crystal	symmetry	functional	average volume per atom [Å³ per atom]
NbSnS₄	P2/m, monoclinic	r²SCAN+D3(BJ)	21.8
K₂ZnS₂O₆	R3̄m, rhombohedral	SevenNet-0 (machine-learned potential)	14.2